Computed values

HSE gives PdP2O6 (#53) (uniaxially strained by +1.5% along [100]) a lowest q = 0 optical phonon frequency ν_opt (minus sign if imaginary) of 45.01 cm-1.
PET-OMAD-S (machine-learned potential) gives PbSiGe2 (#12) (using the SnSiGe2 cell parameters) a lowest q = 0 optical phonon frequency ν_opt (minus sign if imaginary) of 18.19 cm-1.